[r²SCAN] Mg3ScN3 (R-3, #148): ΔEf = -1.07 eV atom⁻¹